Calculated properties

compound & functional & remark & energy of the proposed path's top above the separately adsorbed reactants [eV] \\
\hline
*CH3C(O)O + *O → *CH2C(O)O + *OH on Cu(111) & RPBE//rev-vdW-DF2 & no saddle was found on the path & 1.30 \\
conversion of adsorbed Ti(NH2)I and adsorbed hydrogen into adsorbed Ti(NH2) and adsorbed HI on N/Ti-terminated TiN(100) & r²SCAN+rVV10//rev-vdW-DF2 & the same calculation in rev-vdW-DF2 missed its lab check; no saddle, and the path may rise further; the top lies below the separated reactants or products & 2.62 \\